Computed values

TiNbRu2 in P4/mmm (-2.25% uniaxial strain along [110], other dimensions held) was studied in PET-OMat-S (machine-learned potential), where its lowest ω_opt(Γ) (< 0 if imaginary) equals 136.3 cm^-1.
A 2D form of PtTe2 was studied in PET-OMAD-S (machine-learned potential), where its lowest ω_opt(Γ) (< 0 if imaginary) equals 129.9 cm^-1.